First-principles data

Crystal	Symmetry	Case	Functional	Remark	Result
the Hf adatom on Si-terminated C49 HfSi2(021)	-	ideal cut	r²SCAN + transition-state theory with r²SCAN vibrations	this method missed its lab check on pure metals' adatoms; a lower path may exist; uses lower magnetic states in which it wasn't relaxed; another, rearranged cut of this plane is lower; this ideal face wouldn't be stable in equilibrium	log10 of the defect's own diffusion coefficient in cm²/s at 300 °C (along [100]) -14.6; log10 of the surface mass-transport diffusivity δD in cm³/s at 100 °C (along [100], stoichiometric crystal) -57.1; log10 of the surface mass-transport diffusivity δD in cm³/s at 300 °C (along [100], stoichiometric crystal) -40.5; log10 of the surface mass-transport diffusivity δD in cm³/s at 400 °C (along [100], stoichiometric crystal) -35.9
gas-phase reaction ZrBr(OMe)3 → ZrBr(OMe)2 + OMe	-	-	r²SCAN-D4//PBE0-D3(BJ)	not checked against measurements	bond dissociation enthalpy at 298 K 450.9 kJ/mol
one Sn atom filling a single Al vacancy 2.1 Å beneath the Al/Ni-terminated (110) facet of NiAl	-	-	BEEF-vdW on rescaled rev-vdW-DF2 geometries	the same calculation in rev-vdW-DF2 missed its lab check on pure metals	substitution energy (Sn taken from solid α-Sn, Al returned to solid Al) 1.61 eV; segregation energy (from the like site 4.2 Å deep, negative if this site is favored) -0.06 eV
low-density a-InGaZnO4 (ρ = 5.24 g/cm³)	-	Zn atom (bonded to 3 O and 1 H; to 4 O without the defect; 1.80 Å from the defect) at interstitial H (charge -1; as H on metal; nearest metals Zn at 1.6 Å, Zn at 1.8 Å, Zn at 3.3 Å, Ga at 3.4 Å and Ga at 3.7 Å)	r²SCAN	such values missed their lab check; a learned potential made the glass; usually not the lowest form at this charge	quadrupole coupling C_Q of ⁶⁷Zn -23.4 MHz; field-gradient asymmetry η 0.53
Σ7 (321)[-111] symmetric tilt grain boundary in bcc V	-	-	r²SCAN	this method missed its lab check	grain boundary energy 0.973 J/m²; excess volume per area -0.02 Å
vacuum-separated HfO2 (110) slab containing 5 cation planes and constructed from the cubic structure (space group Fm-3m)	-	uncovered surfaces, symmetry kept fixed	r²SCAN+rVV10	not checked against measurements; keeps its phase only while its symmetry is held; the k-mesh can miss a band edge	ionisation energy (mean of both faces) 4.91 eV; electron affinity (mean of both faces) 1.58 eV; theoretical band gap (counting any surface states) 3.33 eV
MoI3 adsorbate on Mo(321)	-	-	RPBE//rev-vdW-DF2	the same calculation in rev-vdW-DF2 missed its lab check on binding energies; a bond is so stretched that an adsorbate may be little more than its pieces; some starts fell apart, so it may be short-lived	harmonic free energy of adsorption at 10 Pa (200 °C) -4.82 eV; harmonic free energy of adsorption at 10 Pa (300 °C) -4.53 eV; harmonic free energy of adsorption at 10 Pa (400 °C) -4.24 eV
CH adsorbed on Si/Ti-terminated Ti5Si3(0001)	-	surface cell area 1.44 nm²	RPBE//rev-vdW-DF2	not checked against measurements; the program warned about an electronic state	mean formation energy per adsorbate (0.7 per nm², against CH4(g) and H2(g)) 0.77 eV
dehydrated amorphous SiO2 surface exposing strained silicon atoms and bearing 1.4 free OH groups per square nanometer	-	C atom (bonded to 2 H, O and C) of intact adsorbed SiMe3(OEt), 0.69 nm⁻² coverage	PBEsol ΔSCF on r²SCAN+rVV10 geometries	not checked against measurements; one small patch, and a learned potential made the glass; the surface is metastable, as it has a lower form	core-level C 1s binding-energy shift (relative to C bonded to 2 H, O and C in gaseous SiMe3(OEt)) 0.84 eV
Ga2O3 in the amorphous phase	-	Ga atom (neighbours O at 1.81, 1.90, 1.92 and 2.03 Å; nearest metal Ga at 2.84 Å; 2.18 Å from the defect) at an O vacancy holding one H (charge 0; as H on metal; the missing O was bonded to 2 Ga; nearest metals Ga at 1.2 Å, Ga at 2.2 Å, Ga at 3.2 Å, Ga at 3.5 Å and Ga at 3.5 Å)	HSE06 on r²SCAN geometries	not checked against measurements; a learned potential made the glass; this method's Ga and In couplings were 30 to 70% too small in two measured radicals; the isotropic part lacks core polarization; this form is never the stable one in HSE06	isotropic ⁶⁹Ga hyperfine coupling 191 MHz; principal ⁶⁹Ga hyperfine value (smallest in size) 176 MHz; principal ⁶⁹Ga hyperfine value (middle in size) 179 MHz; principal ⁶⁹Ga hyperfine value (largest in size) 218 MHz
TiN(111), with a full layer of O in the places of the next N	-	0.93 nm² cell	RPBE//r²SCAN+rVV10	-	work function 5.37 eV
Mo monomer on a monolayer of Co strained pseudomorphically to Cu(111)	-	-	GGA-PBEsol	the added element's arrangement is assumed	distance to the nearest Co atom (at its lowest site) 2.16 Å; height above the clean surface's outermost atom (at its lowest site) 1.40 Å; Bader charge (at its lowest site) 0.47 e; magnitude of its Hirshfeld spin moment (at its lowest site) 0.53 μB; energy in the hcp hollow less that in the fcc hollow -0.251 eV
Σ25 (430)[001] symmetric tilt grain boundary in CsCl-type RuAl	-	-	GGA-PBEsol	not checked against measurements; may depend on the cell's size	grain boundary energy 1.487 J/m²
the gas-phase dissociation C6H5F → Ph + F	-	parent molecule: fluorobenzene	PBE0-D3(BJ)//ωB97X-D3(BJ)	not checked against measurements	bond dissociation energy at 0 K 5.37 eV
isolated neutral H–Au atom pair	-	lowest-lying state found, unrestricted orbitals	scalar-relativistic r²SCAN	-	expectation value of S² (0.7 Å apart) 0.00; expectation value of S² (0.8 Å apart) 0.00; expectation value of S² (0.9 Å apart) 0.00; expectation value of S² (1 Å apart) 0.00; expectation value of S² (1.1 Å apart) 0.00; expectation value of S² (1.2 Å apart) 0.00
third transition state in the aqueous cleavage of the W-O bond of WO2(OH)-OWO2OH (a cluster model of WO3) by F⁻	-	3 further explicit waters, etchant at 1 mol/L, a path on which the metal first binds the new group; at this point: W-O breaks	B3LYP-D4/C-PCM	-	W-O distance (bond to the leaving group) 3.249 Å; magnitude of the imaginary frequency 61 cm-1
gaseous [(LiCl)2]⁺	-	doublet, cation of: lithium chloride dimer	ωB97X-D3(BJ)	-	Li-Li distance 3.779 Å; shortest Li-Cl distance 2.299 Å
the gas-phase reaction CHI3 → CI3 + H	-	-	a collision-limit estimate on ωB97M-V//PBE0-D3(BJ)	not checked against measurements	log10 of an upper bound on the high-pressure rate constant in s⁻¹ (200 °C) -25.5; log10 of an upper bound on the high-pressure rate constant in s⁻¹ (300 °C) -18.1; log10 of an upper bound on the high-pressure rate constant in s⁻¹ (400 °C) -12.9
AlN	P63mc	ordered alloy with Mg on 1 of 8 Al sites, wurtzite structure, neutral Al7MgN8 cell of symmetry P3m1, in shear on (10-10) along [-12-10], other stresses relaxed	GGA-PBEsol	-	true shear stress (at 20% shear strain) 12.3 GPa; true shear stress (at 21% shear strain) 12.2 GPa; true shear stress (at 22.8% shear strain) 11.9 GPa; true shear stress (at 24.5% shear strain) 10.9 GPa
the aqueous conversion of [WO2(C2H5O2)(OH)(H2O)] (distorted octahedral, singlet, ligand bound by 1 alcohol O and 1 alcohol OH, protonated at coordinated alcohol O) to [WO(C2H4O2)(OH)2(H2O)] (octahedral, singlet, ligand bound by 2 alcohol O)	-	balanced by liquid water; ligand, in any protonation state: ethylene glycol	PBE0-D3(BJ)/SMD//B3LYP-D4 with no outer waters	not checked against measurements	standard Gibbs energy change at 25 °C 2.8 kJ/mol
bare Ru(0001)	-	reaction HfCp2Cl2 → C10H9Cl2Hf* + H* (by C-H scission; HfCp2Cl2 = dichlorobis(cyclopentadienyl)hafnium) at a full inhibitor layer of (dimethylamino)trimethylsilane (bound by SiMe3(NMe2) → SiC5H14N* + ½ H2; 1.9 per nm²), 1.57 nm² cell	r²SCAN+rVV10	not checked against measurements; an unconfirmed saddle; the inhibitors move aside, over an unknown barrier	transition-state energy (relative to the separated reactants) -0.39 eV; activation barrier (from the adsorbed state) 0.19 eV; shift of the transition-state energy by the inhibitor (inhibited less uninhibited surface, each at its best site) 1.72 eV
*CH2C → *CHC + *H on Al3Ta(110) (Al-terminated)	-	-	rev-vdW-DF2	not checked against measurements	reaction energy (each species adsorbed separately) 0.80 eV
Pt	-	diffusion of interstitial F, path: the lowest for long-range travel	RPBE	the same calculation in PBEsol missed its lab check	migration volume (positive if pressure raises the barrier) 1.0 Å³; slope of the migration barrier with tensile biaxial strain in the (111) plane (minimum over orientations) -96 meV/%; slope of the migration barrier with tensile biaxial strain in the (111) plane (maximum over orientations) 74 meV/%; slope of the migration barrier with tensile strain under uniaxial stress along [100] (minimum over orientations) -9 meV/%; slope of the migration barrier with tensile strain under uniaxial stress along [100] (maximum over orientations) 10 meV/%
model native oxide of W: a-WO3, 4.1 OH nm⁻²	-	reaction C2H5O* → C2H4 + O* + H* at a full inhibitor layer of ethanol (bound by EtOH + OH* → C2H5O* + H2O; 3.4 per nm²), 1.46 nm² supercell	rev-vdW-DF2//r²SCAN+rVV10	r2SCAN+rVV10 missed its lab check on layers' densities and losses; a lower path may exist; may be too low, as electrons probably enter the slab's coarsely sampled conduction band; one patch of a glass that a learned potential made	activation barrier 1.68 eV